r²SCAN+rVV10, with independent particles predicts that ThSbTe [P4/nmm] has a film k at 248 nm of 2.57 and a film RI at 248 nm of 2.18.
r²SCAN+rVV10, with independent particles gives PtSbTe [P213] a film k at 248 nm of 2.42 and a film RI at 248 nm of 1.76.
r²SCAN with the gap of HSE06, with independent particles predicts that TbCN2F [Cmcm] has a film k at 248 nm of 0.02 and a film RI at 248 nm of 2.37.
r²SCAN with the gap of HSE06, with independent particles predicts that K2NiF4-type MnSr2O4 has a film k at 248 nm of 1.12 and a film RI at 248 nm of 2.24.
r²SCAN, with independent particles gives AuCu3-type In3Y a film k at 248 nm of 2.65 and a film RI at 248 nm of 1.35.